First-principles data

B3LYP gives SnPb2SrTe3S (space group #6) (uniaxially strained by +2% along [100]) a calculated direct band gap of 1.753 eV.
HSE06 gives AgNbSi2 (space group #129) a ΔEf of -0.27 eV/atom.
TM gives SnZrPtSe6 (space group #149) an electron band mass of 0.72 m₀.
r²SCAN predicts that GaAlCu2Te4 (space group #7) has a mean atomic volume of 27.4 Å^3/atom.